DFT results

When TiSiSe (space group P4/nmm) is calculated with PET-OMAD-S (machine-learned potential), the volume is 15.7 Å³/atom.